Computed values

formula  space group  theory  result  observed
NaBaVO4  P-1, No. 2  r2SCAN+U  mass density 4.22 g/cm³; energy relative to competing phases 19 meV/atom  -
NaSnAs  P63mc, No. 186  r2SCAN  mass density 4.39 g/cm³; energy relative to competing phases -26 meV/atom  -
K2TlAgF6  Fm-3m, No. 225  r2SCAN  mass density 4.63 g/cm³; energy relative to competing phases 67 meV/atom; crystal binding energy relative to isolated atoms 3.43 eV atom⁻¹  -
Cr3AsN  I4/mcm  r2SCAN  mass density 6.84 g/cm³; energy relative to competing phases 137 meV/atom; crystal binding energy relative to isolated atoms 3.99 eV atom⁻¹; N(EF) 0.53 per eV per atom  -
LiLuGe  P63/mmc, No. 194  r2SCAN  mass density 7.56 g/cm³; crystal binding energy relative to isolated atoms 3.99 eV atom⁻¹; N(EF) 0.15 per eV per atom  -
TlCdICl2  Pnma, No. 62  r2SCAN  mass density 5.62 g/cm³; energy relative to competing phases 6 meV/atom; crystal binding energy relative to isolated atoms 2.53 eV atom⁻¹  -
gamma-PdCl2  -  r2SCAN+rVV10  mass density 4.53 g/cm³; energy relative to competing phases -125 meV/atom; crystal binding energy relative to isolated atoms 3.05 eV atom⁻¹  PdCl2 (phase not stated): density 4 g/cm³ (291 K), cohesive energy 2.83 eV per atom (heats of formation)
CsH  P6/mmm, No. 191  r2SCAN+rVV10  mass density 3.42 g/cm³; energy relative to competing phases 169 meV/atom; crystal binding energy relative to isolated atoms 1.69 eV atom⁻¹  CsH (Fm-3m): density 3.4 g/cm³ (298 K), cohesive energy 82 kcal/mol, or 1.78 eV per atom (atomization energy per formula unit)